Compound & Space group & Functional & Volume [Å³/atom] \\
\hline
Cu3Co4MnO12 & Im-3 & r2SCAN & 8.7 \\
hexagonal Zr$_5$Si$_3$B & P6$_3$/mcm & PBE & 17.6 \\